{"compound": "Cl-passivated Si(100) (2×1), one Cl per dimer atom, after 6.8 per nm² of Cl-to-F exchange", "system": "one impact of a neutral 25 eV Ar atom, normal incidence, b = 1.31 Å and 0.63 Å to Si atoms at 2.5 Å and 3.8 Å below the top respectively, T_s = 0 K, depth counted from the highest atom of the host, positive below", "method": "r²SCAN molecular dynamics", "remark": "one trajectory, not a mean", "projectile depth after 37.3 fs [angstrom]": -0.11, "projectile depth after 43.5 fs [angstrom]": 0.51, "projectile depth after 54.5 fs [angstrom]": 1.46, "projectile depth after 72.4 fs [angstrom]": 2.38, "projectile depth after 223.1 fs [angstrom]": 3.88, "projectile depth after 373.1 fs [angstrom]": 2.40}